{"compound": "V8Mo3", "space_group": "No. 12", "system": "(110) surface, 7.9 Å thick layer", "method": "HSE06", "calculated band gap [eV]": 0.00}